With HSE06, we obtain for K3Na3B2S6 (P-1) a calculated widest gap near the Fermi level of 3.738 eV and a calculated gap between filled and empty levels of 3.738 eV.